DFT results

- wurtzite OZn, Cu_Zn-Sn_Zn, charge +2, spin 1/2, about C1 symmetry, nucleus: Zn with 4 O at 1.93 to 2.06 Å, 3.32 Å from the atom with the most spin: r²SCAN on HSE06 geometries (remark: the isotropic part lacks core polarization) isotropic ⁶⁷Zn hyperfine coupling a -3.56 MHz, axial ⁶⁷Zn hyperfine coupling b (A∥ = a + 2b) 0.55 MHz